Simulation summary

Compound, Symmetry, Case, Theory, Remark, Result
GaNb4Se8, F-43m, "neutral Ga-on-Nb antisite, 26-atom cell, from the pure elements", WC, doubtful: it includes the strain energy of another functional's geometry, ΔEf 1.39 eV
Si2Zr, -, "slab model of the (001) surface, around 9 Å in thickness", GGA-PBEsol, -, vacuum work function 4.36 eV